DFT results

| Compound | Symmetry | System | Method | Remark | C_Q(⁴⁷Ti) [MHz] | Asymmetry parameter of the electric-field-gradient (EFG) tensor |
|---|---|---|---|---|---|---|
| rutile TiO2 | P42/mnm | Mo on Ti's site, charge 0, spin 1, about C2h symmetry, nucleus: Ti with 6 O at 1.93 to 1.98 Å, 3.58 Å from the atom with the most spin, mean of 2 alike | HSE06 | not checked against measurements | -13.7 | 0.40 |